DFT results

triclinic RbCdInIBr$_{5}$ [P1, triclinic]; LAK (remark: doubtful: it includes the strain energy of another functional's geometry); energy of mixing from RbCdInBr6 and RbCdInI6 in the P312 structure: -1.796 meV/atom